KMg4Sb3 in R-3m, under biaxial strain of +2% in the (0001) plane by hybrid DFT (HSE06) → lowest optical phonon at the zone centre (negative if imaginary) 48.35 cm⁻¹
ZnSe in R3m by hybrid DFT (HSE06) → lattice constant a 4.029 Å, lattice constant c 39.56 Å, density 5.173 g/cm³, mean distance to the nearest neighbour 2.468 Å, shortest distance from Se to its first shell of neighbours 2.467 Å, longest distance from Se to its first shell of neighbours 2.474 Å [experimental value: ZnSe (zincblende, F-43m): density 5.27 g/cm³]